Computed values

ruthenium (No. 194), ordered alloy with Pb on 1 of 16 Ru sites, neutral Ru15Pb cell of symmetry P-6m2, in tension along [0001], other stresses relaxed by DFT-PBEsol (remark: not checked against measurements; earlier instabilities weren't tested; the pure host has one before its peak) => ideal tensile strength (first peak of the true stress) 31.4 GPa, engineering tensile strain at the peak stress 12.5 %, change in the ideal tensile strength from the pure host's -34.1 %
the Σ5 (210)[001] symmetric tilt grain boundary in L12 Al3Sc, pulled along its normal at 0 K with the lateral lattice held, 56-site bicrystal 4.1 Å across at its narrowest with boundaries 13 Å apart, 450 eV cutoff by RPBE (remark: not checked against measurements; usually a few % past an instability) => ideal tensile strength (the highest normal stress) 11.4 GPa
hexagonal pentatitanium trisilicide (No. 193), Mn5Si3-type structure, in tension along [2-1-10], other stresses relaxed by DFT (r2SCAN) (remark: this method missed its lab check; run without spin, though a magnetic state lies lower at the highest stress) => ideal tensile strength (first peak of the true stress) 28.9 GPa, ratio of the ideal strength to the Young's modulus 0.115
tetragonal titanium dioxide (No. 136), rutile-type structure, in tension along [001], other stresses relaxed by DFT-PBEsol (remark: the same calculation in r2SCAN missed its lab check; in r2SCAN an instability sets in before the peak) => ideal tensile strength (first peak of the true stress) 50.8 GPa